Calculated properties

Hf3S5Se (space group R3)
functional: rVV10
lowest optical phonon at the zone centre (negative if imaginary): 51.21 cm⁻¹

AsGaN₂Sb₂ (space group P3m1, no. 156)
functional: PET-OMat-S (machine-learned potential)
lowest optical phonon at the zone centre (negative if imaginary): 62.54 cm⁻¹